r2SCAN+rVV10 predicts that Sc2Te3 (P-31c) has a valence-band separation Ev1 − Ev2 of 0.00 eV.
r2SCAN+rVV10 predicts that the thallium holmium indium iodide Tl2HoInI6 (No. 146) has a valence-band separation Ev1 − Ev2 of 0.71 eV.
DFT-r2SCAN gives the rubidium yttrium fluoride Rb2YF5 (No. 62) a valence-band separation Ev1 − Ev2 of 0.00 eV.
DFT-r2SCAN gives CeOSe (No. 129) a valence-band separation Ev1 − Ev2 of 0.00 eV.
r2SCAN+rVV10 predicts that Ra2AtBrF2 (No. 99) has a valence-band separation Ev1 − Ev2 of 0.00 eV.
DFT-r2SCAN predicts that BiAlV2O8 (P-3m1) has a valence-band separation Ev1 − Ev2 of 0.08 eV.
DFT-r2SCAN gives Sr2MgTeO6 (No. 12) a valence-band separation Ev1 − Ev2 of 0.02 eV.
r2SCAN+rVV10 predicts that C13H13ClN4O6 (No. 2) has a valence-band separation Ev1 − Ev2 of 0.00 eV.
r2SCAN+rVV10 predicts that C8H6N4OS (No. 2) has a valence-band separation Ev1 − Ev2 of 0.01 eV.
r2SCAN+rVV10 predicts that C9H13NOS2 (No. 11) has a valence-band separation Ev1 − Ev2 of 0.00 eV.
DFT-r2SCAN gives Ag4TeO5 (No. 15) a valence-band separation Ev1 − Ev2 of 0.00 eV.
DFT-r2SCAN predicts that the potassium beryllium tin fluoride K2Be2SnF8 (No. 166) has a valence-band separation Ev1 − Ev2 of 1.72 eV.
DFT-r2SCAN gives Ag2B2SeS3 (No. 5) a valence-band separation Ev1 − Ev2 of 0.10 eV.
r2SCAN+rVV10 gives Sr6AsP2N (No. 14) a valence-band separation Ev1 − Ev2 of 0.00 eV.
r2SCAN+rVV10 gives TaP4S5Cl5 (P-1) a valence-band separation Ev1 − Ev2 of 0.07 eV.
r2SCAN+rVV10 predicts that Rb2TlTaSe4 (I-42m) has a valence-band separation Ev1 − Ev2 of 0.12 eV.
DFT-r2SCAN gives the potassium cadmium oxide K4CdO3 (No. 9) a valence-band separation Ev1 − Ev2 of 0.03 eV.
DFT-r2SCAN predicts that the barium gallium hafnium oxide Ba3Ga2HfO8 (No. 164) has a valence-band separation Ev1 − Ev2 of 0.00 eV.
DFT-r2SCAN predicts that LaNbO4 (Cmc21) has a valence-band separation Ev1 − Ev2 of 0.00 eV.
DFT-r2SCAN predicts that RbPb2P5O15 (Pc) has a valence-band separation Ev1 − Ev2 of 0.03 eV.
r2SCAN+rVV10 predicts that MgHg2CdTe4 (I-42m) has a valence-band separation Ev1 − Ev2 of 0.00 eV.
DFT-r2SCAN predicts that Ra3Sc2O5F2 (I4/mmm) has a valence-band separation Ev1 − Ev2 of 0.00 eV.
r2SCAN+rVV10 predicts that the cesium silver cadmium bromide Cs3AgCd2Br8 (No. 164) has a valence-band separation Ev1 − Ev2 of 0.00 eV.
r2SCAN+rVV10 predicts that the thallium erbium bromide Tl3ErBr6 (No. 5) has a valence-band separation Ev1 − Ev2 of 0.19 eV.